First-principles data

In4Al2N3P3 (Cm) by SevenNet-l3i5 (machine-learned potential) -> volume 18.7 Å³ per atom